First-principles data

According to DFT (r2SCAN), Cu₄Rh₂TiAl₅ (I4/mmm) (remark: doubtful: the cell and its end members may not have kept one structure) has an energy of mixing ΔE_mix (reference states: Cu₂RhAl₃ and Cu₂RhTi₃, both in space group P4/mmm) of -55.41 meV per atom.